Crystal  Space group  System  Functional  Theoretical energy band gap [eV]
PbSnCaSrTe4  P2/m  +3% uniaxial strain along [010]  HSE06  1.67
Ca3BaO4  Cmmm  at 6 GPa  HSE12s  4.48
Al5InAs4P2  P3m1  -  DD-r2SCANH  2.37
ZnCs2Si  Cmcm  -3% biaxial strain in the (001) plane, other dimensions held  r2SCAN  0.76